{"formula": "ZrNH", "sg": "P4/nmm", "xc": "OFR2", "average volume per atom [Å3/atom]": 11.5}
{"formula": "Ga₂SbPAs₂", "sg": "P3m1", "xc": "r²SCAN+D4", "average DOS within approximately ±0.4 eV of the Fermi level [states/eV per atom]": 0.247}
{"formula": "Mg2Sc2Li", "sg": "I4/mmm", "xc": "PET-OMat-S (machine-learned potential)", "softest optical mode frequency at q = 0 (negative if unstable) [1/cm]": 119.2}
{"formula": "CoAgInSb", "sg": "Pmn21", "xc": "PBEsol+DMFT", "maximum long-time d-shell magnetic moment in the paramagnetic phase [μB]": 0.214, "largest instantaneous d-electron local moment [μB]": 1.365, "mass enhancement m*/m": 1.375}
{"formula": "C₂₀H₁₆Br₄FeS₈Se₈", "sg": "P1̄", "case": "uniaxial strain ∥ [010]: +1%", "xc": "HSE06+D3(BJ)", "maximum spin magnetic moment on a single atom [μB]": 4.026}
{"formula": "In2Al4P3Bi3", "sg": "P3m1", "xc": "PET-OMAD-S (machine-learned potential)", "remark": "without LO-TO splitting", "maximum zone-center phonon frequency (no LO-TO splitting) [1/cm]": 413}
{"formula": "BaZnO₂", "sg": "P4/nmm", "xc": "HSE06", "computed Eg [eV]": 3.50}
{"formula": "Ba₂ScBiPb₂O₉", "sg": "Cmmm", "xc": "HSE06", "computed Eg [eV]": 2.03}